Computed values

## Mo₈Nb in I4/mmm, #139, +0.5% biaxial strain in the (001) plane
MACE-MPA-0 (machine-learned potential) results
volume: 16.1 Å³ per atom

## MgMnSi in P4/nmm, #129
PBEsol results
volume: 15.1 Å³ per atom